Computed values

Formula & Symmetry & Case & Method & Remark & Result \\
\hline
D023 HfAl3 & I4/mmm & - & DFT (PBEsol) & - & density of states within about 0.4 eV of the Fermi level 0.284 states/eV per atom \\
B31 NiSi & - & Ge_Si, substituted fraction x = 1/16 & DFT (PBEsol) & - & density of states within about 0.4 eV of the Fermi level 0.269 states/eV per atom \\
GaLi₂ & No. 63 & - & DFT (r2SCAN) & - & density of states within about 0.4 eV of the Fermi level 0.231 states/eV per atom \\
ordered WGe₀.₂₅Si₁.₇₅ & No. 38 & - & DFT (PBEsol) & - & density of states within about 0.4 eV of the Fermi level 0.145 states/eV per atom \\
PdPt₃Si₂ & No. 38 & neutral Pd_Pt (site 1 of 4), 36-site supercell & DFT (r2SCAN) & - & density of states within about 0.4 eV of the Fermi level 0.179 states/eV per atom \\
Al₈Cu₃Ru & No. 21 & Zn_Cu (site 2 of 3), substituted fraction x = 1/9 & DFT (LDA) & - & density of states within about 0.4 eV of the Fermi level 0.392 states/eV per atom \\
AlNb & No. 65 & Zn_Al (site 2 of 2), with 5.56% zinc & DFT (PBEsol) & - & density of states within about 0.4 eV of the Fermi level 0.540 states/eV per atom \\
Ti5Al2C3 & R-3m & - & DFT (LDA) & - & density of states within about 0.4 eV of the Fermi level 0.351 states/eV per atom \\
AuPd & No. 166 & neutral Pd_Au, in-plane biaxial strain of -0.5%, (0001) orientation (pseudocubic {111}), 32-atom simulation cell & DFT (PBE) & doubtful & density of states within about 0.4 eV of the Fermi level 0.683 states/eV per atom \\
Si3CGe2 & Cm & - & GFN1-xTB (tight binding) & - & density of states within about 0.4 eV of the Fermi level 0.082 states/eV per atom \\
NbS₇SeW₃ & No. 156 & Sb_S (site 1 of 7), substituted fraction x = 1/21 & GFN1-xTB (tight binding) & doubtful: the average over energy may be far from the value at the Fermi level itself, and can even change the other way & density of states within about 0.4 eV of the Fermi level 0.351 states/eV per atom \\
HfNbCN & P3m1 & neutral Nb vacancy, 36-atom cell & DFT (PBE) & - & density of states within about 0.4 eV of the Fermi level 0.236 states/eV per atom \\
hcp Al(101̄0) slab & - & 14.8 Å thick film & DFT (PBE) & - & density of states within about 0.4 eV of the Fermi level 0.448 states/eV per atom \\
Hf2CO & R-3m & neutral C interstitial, 28-atom cell & DFT (PBE) & - & density of states within about 0.4 eV of the Fermi level 0.220 states/eV per atom \\
Pt4SSe7 & Pm & In substituting for Pt (site 3 of 3), 1 in 8 & r2SCAN+rVV10 & - & density of states within about 0.4 eV of the Fermi level 0.215 states/eV per atom \\
Ge₂Pt₃Zn₃ & No. 6 & - & DFT (PBEsol) & - & density of states within about 0.4 eV of the Fermi level 0.324 states/eV per atom \\
FeGaLuO₄ & No. 160 & neutral Hᵢ, 28-site supercell & DFT (PBEsol) & doubtful & density of states within about 0.4 eV of the Fermi level 0.234 states/eV per atom; spin polarisation near the Fermi level -85.91 % \\
AsB₄N₃ & No. 25 & Ge_B (next to 4 N), with 6.25% germanium & GFN1-xTB (tight binding) & - & density of states within about 0.4 eV of the Fermi level 0.102 states/eV per atom \\
Ag & - & Zn_Ag, substituted fraction x = 1/27 & DFT (LDA) & doubtful & density of states within about 0.4 eV of the Fermi level 0.294 states/eV per atom \\
TaMoS2Se2 & P3m1 & neutral Se vacancy (next to 3 Ta), 24-atom cell & PBE+D3(BJ) & doubtful & density of states within about 0.4 eV of the Fermi level 0.227 states/eV per atom \\
Pd & - & Ag_Pd, with 12.5% silver & SCAN & doubtful & density of states within about 0.4 eV of the Fermi level 1.240 states/eV per atom \\
NiCuAg & Cmcm & - & DFT (PBE) & doubtful & density of states within about 0.4 eV of the Fermi level 0.749 states/eV per atom \\
ordered RuP₀.₅Sb₀.₅ & No. 31 & - & DFT (PBEsol) & - & density of states within about 0.4 eV of the Fermi level 0.593 states/eV per atom \\
Ag₂Si₂Sr & No. 139 & neutral Siᵢ, 25-site supercell & RPBE+D3 & - & density of states within about 0.4 eV of the Fermi level 0.255 states/eV per atom \\
BCLa & No. 107 & - & DFT (r2SCAN) & - & density of states within about 0.4 eV of the Fermi level 0.380 states/eV per atom \\
Ge3C & P-6m2 & - & DFT (PBEsol) & - & density of states within about 0.4 eV of the Fermi level 0.202 states/eV per atom \\
NiAs-type CuSn & - & Zn_Cu, substituted fraction x = 1/16 & DFT (PBE) & - & density of states within about 0.4 eV of the Fermi level 0.314 states/eV per atom \\
ZrPtS2Se2 & P3m1 & Br substituting for S (next to 3 Zr), 1 in 8 & r2SCAN+rVV10 & - & density of states within about 0.4 eV of the Fermi level 0.203 states/eV per atom \\
Mo₂Si₈TaTi & No. 21 & Ga_Si (next to 3 Mo, 5 Si, 1 Ta and 1 Ti), with 12.5% gallium & DFT (r2SCAN) & - & density of states within about 0.4 eV of the Fermi level 0.339 states/eV per atom \\
H₆LaNd & No. 166 & Ba_Nd, substituted fraction x = 1/4 & WC & - & density of states within about 0.4 eV of the Fermi level 0.852 states/eV per atom; spin polarisation near the Fermi level 95.40 %; net spin moment of the cell 8.941 μB; largest spin moment on one atom 3.102 μB \\
O₄TaW & No. 109 & - & DFT (r2SCAN) & - & density of states within about 0.4 eV of the Fermi level 0.300 states/eV per atom \\
FeNi₄ & No. 12 & Co_Ni, substituted fraction x = 1/24 & DFT (r2SCAN) & - & density of states within about 0.4 eV of the Fermi level 0.924 states/eV per atom; spin polarisation near the Fermi level -69.29 %; net spin moment of the cell 36.44 μB; largest spin moment on one atom 3.135 μB \\